Simulation summary

MgCoRuO6 (P-31c) was studied in r²SCAN+U, where its 3d-projected local density of states at the Fermi level per eV per cobalt atom equals 0.24, its 4d-projected local density of states at the Fermi level per eV per ruthenium atom equals 0.77 and its 2p-projected local density of states at the Fermi level per eV per oxygen atom equals 0.22. In2CuRh4Cr (P4/mmm) was studied in DFT (r2SCAN), where its 3d-projected local density of states at the Fermi level per eV per chromium atom equals 0.81, its 4d-projected local density of states at the Fermi level per eV per rhodium atom equals 0.71, its 3d-projected local density of states at the Fermi level per eV per copper atom equals 0.22, its 5s-projected local density of states at the Fermi level per eV per indium atom equals 0.021 and its 5p-projected local density of states at the Fermi level per eV per indium atom equals 0.078. YC2 (yttrium dicarbide) (C2/m) was studied in DFT (r2SCAN), where its 4d-projected local density of states at the Fermi level per eV per yttrium atom equals 0.13 and its 2p-projected local density of states at the Fermi level per eV per carbon atom equals 0.061. Within DFT (r2SCAN), AuPd3Sr6 (P21/m) is found to have a 4d-projected local density of states at the Fermi level per eV per strontium atom of 0.48, a 4d-projected local density of states at the Fermi level per eV per palladium atom of 0.069 and a 5d-projected local density of states at the Fermi level per eV per gold atom of 0.030. Within DFT (r2SCAN), Y2Pd8As (P4/mmm) is found to have a 4d-projected local density of states at the Fermi level per eV per yttrium atom of 0.14, a 4d-projected local density of states at the Fermi level per eV per palladium atom of 0.11, a 4s-projected local density of states at the Fermi level per eV per arsenic atom of 0.015 and a 4p-projected local density of states at the Fermi level per eV per arsenic atom of 0.44. AgYO (Cmce) was studied in DFT (r2SCAN), where its 4d-projected local density of states at the Fermi level per eV per silver atom equals 0.045, its 4d-projected local density of states at the Fermi level per eV per yttrium atom equals 0.38 and its 2p-projected local density of states at the Fermi level per eV per oxygen atom equals 0.055. Au2PdRhSr8 (P2/m) was studied in DFT (r2SCAN), where its 4d-projected local density of states at the Fermi level per eV per strontium atom equals 0.54, its 4d-projected local density of states at the Fermi level per eV per rhodium atom equals 0.15, its 4d-projected local density of states at the Fermi level per eV per palladium atom equals 0.044 and its 5d-projected local density of states at the Fermi level per eV per gold atom equals 0.022. Ga11Ag3 (Cm) was studied in DFT (r2SCAN), where its 4d-projected local density of states at the Fermi level per eV per silver atom equals 0.045, its 4s-projected local density of states at the Fermi level per eV per gallium atom equals 0.061 and its 4p-projected local density of states at the Fermi level per eV per gallium atom equals 0.20.